Computed values

crystal & symmetry & case & functional & remark & result \\
\hline
Mg3ZnIn & C2/m & neutral Mg vacancy (next to 1 In, 7 Mg and 5 Zn), 30-atom cell & HSE06 & - & D(E) averaged from about 0.4 eV below to about 0.4 eV above EF 0.327 states/eV per atom \\
Pb3SnS3Se & R3m & (11-20) surface, 6.3 Å film & HISS+SOC & doubtful: it includes the strain energy of another functional's geometry & surface energy γ 0.35 J/m^2 \\